First-principles data

At the r²SCAN ΔSCF on HSE06+D3(BJ) geometries level, a W atom (bonded to 5 S at 2.37 to 2.40 Å; 2.3 Å from the defect's centre; 3.0 Å into the monolayer WS2 from the other interface) at an S vacancy (charge 0; 1.5 Å into the monolayer WS2 from the interface) in a stack of amorphous HfO2 on monolayer WS2 (remark: atoms' shifts narrowly missed their lab check; one small model of the interface) shows a W 4f CLS vs. the same atom with the defect absent of -0.08 eV.
At the PBEsol ΔSCF on r²SCAN geometries level, a W atom (bonded to 1 H at 1.85 Å and 10 W at 2.70 to 3.24 Å; bonded to the added H; 3.1 Å into the electrode from the electrode's outer plane that the polarization points towards) at interstitial H (3.0 Å into the electrode from the electrode's outer plane that the polarization points towards) in a stack of orthorhombic Hf0.5Zr0.5O2 sandwiched between W(001) electrodes (remark: atoms' shifts narrowly missed their lab check; one small model of the interface) shows a W 4f CLS vs. the same atom with the defect absent of 0.05 eV, a contribution of initial-state effects to the tungsten 4f XPS shift compared with the same atom without the defect of 0.07 eV and a core-hole screening contribution to the W 4f shift with respect to the same atom in the absence of the defect of -0.02 eV.
At the HSE06 ΔSCF on r²SCAN geometries level, the (Sr_Hf–W_Hf) defect complex in HZO (No. 7) (polar orthorhombic phase, Hf and Zr in alternate (001) planes, charge 0, atom: W with 7 O at 1.79 to 2.24 Å, part of the defect) (remark: such values missed their lab check, which had only other elements) shows a W 4f core-level shift with respect to W_Hf in the +2 charge state of -0.35 eV.